| compound | system | functional | remark | result |
|---|---|---|---|---|
| solution-phase equilibrium [CeF3(H2O)5]⁺ ⇄ [CeF3(OH)(H2O)3] + H⁺ + H2O (solvent: water) | - | LC-ωPBE-D3(BJ)/SMD//B3LYP-D4 with no outer waters and a literature proton hydration energy | the same calculation in ωB97M-V/SMD missed its lab check; the method's mean absolute error on like measurements is 4.1 log units | pKa at 25 °C 3.2 |
| reaction Sc(Me-amd)Cp2* → Sc(CH3NC(CH3)NCH2)Cp2* + H* on Sc/Si-terminated ScSi(010) (axes c < a < b) | Me-amd: N,N'-dimethylacetamidinate | harmonic transition-state theory on r2SCAN+rVV10//rev-vdW-DF2 | the same calculation in rev-vdW-DF2 missed its lab check on barriers; further bonds break past the saddle | log10 of the reaction probability per collision from the gas (300 °C) 0.0 |